Computed values

mBEEF gives In2Al4AsSb5 (#156) a volume of 30.0 Å³ per atom.
HSE06 predicts that LaPd2Cd (#166) (remark: without LO-TO splitting) has a top optical phonon of 167 cm⁻¹.
LDA predicts that ZnSiO3 (#161) has a hole mass (harmonic mean over directions) of 1.971 m_e.
r²SCAN predicts that rock-salt HfN (Fm-3m) (+1.8% shear strain between [110] and [001]) has a resistivity at 300 K of 15.6 μΩ cm. Experimentally, unstrained HfN (Fm-3m) has a resistivity of 32 μΩ cm (300 K).